Simulation summary

According to GGA-PBEsol, a (1 1 0)-oriented TiMoN surface in Imma (5.9 Å thick) has a density of states within about 0.2 eV of the Fermi energy of 0.797 states/eV per atom.
According to GGA-PBEsol, a (0 1 0)-oriented Nb2GeS surface in Imm2 (3.5 Å thick) has a density of states within about 0.2 eV of the Fermi energy of 0.855 states/eV per atom.
At the GGA-PBEsol level, a (0 0 1)-oriented fcc gold surface (10.3 Å thick) shows a density of states within about 0.2 eV of the Fermi energy of 0.265 states/eV per atom.
According to GGA-PBE, CsCl-type ScAg has a density of states within about 0.2 eV of the Fermi energy of 0.838 states/eV per atom and a mean Fermi velocity ⟨v_F⟩ of 4.400 10⁵ m/s.
According to LDA, 1T-nickel ditelluride has a density of states within about 0.2 eV of the Fermi energy of 0.533 states/eV per atom and a mean Fermi velocity ⟨v_F⟩ of 6.095 10⁵ m/s.
According to GGA-PBEsol, a (10-10) surface slab of Mg2PtSi (thickness ≈ 7 Å, indices referred to the ordered cell, Cd substituted for the outermost Mg) has a density of states within about 0.2 eV of the Fermi energy of 0.427 states/eV per atom.
According to r²SCAN, ThRhSi3 in I4mm has a density of states within about 0.2 eV of the Fermi energy of 0.318 states/eV per atom.
At the GGA-PBE level, PtPdGeSi in Pmc21 shows a density of states within about 0.2 eV of the Fermi energy of 0.259 states/eV per atom.
According to GGA-PBE, the (11-20) surface of Zr3NbC4 in R-3m (4.9 Å film) has a density of states within about 0.2 eV of the Fermi energy of 0.418 states/eV per atom.
At the GGA-PBEsol level, TiAl2 in Cmmm shows a density of states within about 0.2 eV of the Fermi energy of 0.432 states/eV per atom.
At the GGA-PBEsol level, zirconium monogermanide in Pnma shows a density of states within about 0.2 eV of the Fermi energy of 0.227 states/eV per atom.
At the GGA-PBEsol level, a (0 1 0)-oriented Fe4Ni surface in Fmmm (6.0 Å thick) shows a density of states within about 0.2 eV of the Fermi energy of 0.969 states/eV per atom, a DOS spin polarization near E_F of -57.70 % and a largest local magnetic moment (spin contribution) of 2.887 Bohr magnetons.